crystal & space group & system & method & remark & result \\
\hline
CaAgSb (calcium silver antimonide) & Pnma & free carriers (electrons) & r2SCAN with spin–orbit coupling & The undoped crystal's own electrons and holes change the coefficient by 10 μV/K or more up to 10¹⁹ per cm³ at 300 K, up to 10¹⁹ at 600 K and up to 10²⁰ at 900 K, and the second set's often at heavier doping and lower temperature too. Those values, of which some even have their sign reversed, hang on the gap, and on giving electrons and holes the same relaxation time. r2SCAN usually makes a gap too narrow. HSE06 gives these bands a gap of 0.33 eV & maximum PF/τ at 600 K with a Seebeck coefficient of at least 100 μV/K in magnitude 27 ×10¹⁰ W/(m K² s) \\
Ag$_2$MgSnTe$_4$ (silver magnesium tin telluride) & I$\bar{4}$ & holes & r2SCAN with spin–orbit coupling & The undoped crystal's own electrons and holes change the coefficient by 10 μV/K or more up to 10¹⁸ per cm³ at 600 K and up to 10¹⁹ at 900 K, and the second set's often at heavier doping and lower temperature too. Those values, of which some even have their sign reversed, hang on the gap, and on giving electrons and holes the same relaxation time. r2SCAN usually makes a gap too narrow. HSE06 gives these bands a gap of 0.89 eV & maximum power factor divided by relaxation time at 300 K 5.7 ×10¹⁰ W/(m K² s); maximum power factor divided by relaxation time at 600 K 18 ×10¹⁰ W/(m K² s); maximum power factor divided by relaxation time at 900 K 33 ×10¹⁰ W/(m K² s) \\